DFT results

OH substituting for Se in freestanding monolayer 2H-MoSe2 / rev-vdW-DF2 / q at EF = E_VBM + Eg/2 1 e
Sc(cyclo[CCHCHCHCH]) adsorbed on Al/Sc-terminated Al3Sc(111) precovered with 13.8 Al per nm², periodic surface cell of 1.16 square nanometres / optB88-vdW//rev-vdW-DF2 (remark: the same calculation in rev-vdW-DF2 missed its lab check on clean surfaces; the surface itself rearranges) / formation energy referenced to solid Sc and gas-phase CH4 and H2 4.07 eV / change in adsorption energy relative to the clean surface (positive = weaker binding) -0.02 eV
Ru(0001)-(2×2) with 0.25 ML of O in hcp sites, C atom (bonded to 3 H and O; one of 4 alike) of intact adsorbed Hf(OMe)4, at a coverage of 0.99/nm² / r2SCAN ΔSCF on r2SCAN+rVV10 geometries (remark: not checked against measurements) / core-level C 1s binding-energy shift (relative to C bonded to 3 H and O in gaseous Hf(OMe)4, after adding the adsorbate-free surface's work function) -0.93 eV / initial-state part of the C 1s shift (relative to C bonded to 3 H and O in gaseous Hf(OMe)4, after adding the adsorbate-free surface's work function) 0.84 eV / final-state (screening) part of the C 1s shift (relative to C bonded to 3 H and O in gaseous Hf(OMe)4, after adding the adsorbate-free surface's work function) -1.77 eV
amorphous Al2O3 with 7.2 OH/nm², reaction SiMe3(OMe) → SiMe3* + OMe* (SiMe3(OMe) = methoxytrimethylsilane), 1.11 nm² periodic slab model / r2SCAN+rVV10 (remark: one patch of a glass that a learned potential made; the slab has a lower form) / Si–O separation at the saddle point for the bond that forms 1.81 Å / O–Al separation at the saddle point for the bond that forms 1.78 Å / dTS(Si–O) of the bond cleaved in the reaction 2.33 Å / lower bound on ν_imag of the transition state 61 cm^-1